DFT results

- C12H12FeO6 in P2_1/c, monoclinic: r2SCAN+rVV10 [10−1]-direction electron mass 0.38 mₑ, effective electron mass in the b direction 2.1 mₑ, electron effective mass at 28° from the normal to the ab plane 10 mₑ